rev-vdW-DF2 gives Ta(N(CH3)2)2N adsorbed on N-terminated ε-TaN(10-11) (remark: this method missed its lab check) a formation energy (against Ta(s), CH4(g), NH3(g) and H2(g)) of -0.82 eV.

DFT (r2SCAN) predicts that an In atom (neighbours O at 2.05, 2.08, 2.11, 2.20 and 2.25 Å; nearest metal Zn at 3.01 Å; 4.55 Å from the defect) at an O vacancy (charge +1; the missing O was bonded to 3 In and 1 Ga; nearest metals In at 1.8 Å, Ga at 2.0 Å, In at 2.5 Å, In at 2.6 Å and Zn at 3.2 Å) in amorphous InGaZnO4 of low density (5.53 g/cm³) (remark: not checked against measurements; a learned potential made the glass; this method's Ga and In couplings were 30 to 70% too small in two measured radicals; the isotropic part lacks core polarization; this form is never the stable one in HSE06) has an isotropic ¹¹⁵In hyperfine coupling of 53.2 MHz, a principal ¹¹⁵In hyperfine value (smallest in size) of 51.8 MHz, a principal ¹¹⁵In hyperfine value (middle in size) of 52.6 MHz and a principal ¹¹⁵In hyperfine value (largest in size) of 55.1 MHz.

optB88-vdW//rev-vdW-DF2 predicts that dissociation of adsorbed SiBr₃Cl into SiBr₂Cl* and Br* on Si-terminated Mo₃Si(110) (remark: not checked against measurements) has a reaction energy (each species adsorbed separately) of -1.53 eV.

PBE0-D3(BJ)//ωB97X-D3(BJ) predicts that the gas-phase dissociative ionization e⁻ + B(OMe) → B⁺ + OCH3 + 2 e⁻ (remark: not checked against measurements) has a thermochemical threshold energy at 0 K of 14.75 eV.

r2SCAN+rVV10 predicts that Ge on W's site in free-standing monolayer 2H-WSe2 (remark: a lower bound, as the guest's own compounds aren't counted; not checked against measurements) has a formation energy when neutral (W-rich, with Ge from diamond-structure Ge) of 4.25 eV and a formation energy when neutral (Se-rich, with Ge from diamond-structure Ge) of 2.63 eV.

DFT (r2SCAN) gives vacancy-mediated Co diffusion in hexagonal ZrB₂ (space group P6/mmm, #191) (Zr-substitutional, in a pair with V_Zr, rich limits at Δμi = 0 or zero vacancy formation energy, whichever is reached first, without other compounds) (remark: this method missed its lab check; may not be converged with the cell's size; an upper bound; a lower path may be missing; diffusion in real samples may be far faster) an activation energy of diffusion with equilibrium vacancies (Zr-rich) of 9.55 eV and an activation energy of diffusion with equilibrium vacancies (B-rich) of 6.36 eV.

ωB97M-V//r2SCAN+rVV10 predicts that ZnEt2 adsorbed on β-Si3N4(0001) with 6.0 F and 6.0 NH per nm² (molecular adsorption, coverage 0.67 nm⁻²) (remark: not checked against measurements) has an adsorption energy (negative if bound) of -0.59 eV.

scalar-relativistic Hartree-Fock gives an isolated system of two neutral fluorine atoms (lowest-energy state found, with respect to the isolated atoms) (remark: not checked against measurements) an interaction energy (0.3 Å apart) of 863.0 eV, an interaction energy (0.35 Å apart) of 597.1 eV, an interaction energy (0.4 Å apart) of 418.8 eV, an interaction energy (0.45 Å apart) of 295.9 eV, an interaction energy (0.5 Å apart) of 212.0 eV and an interaction energy (0.6 Å apart) of 111.0 eV.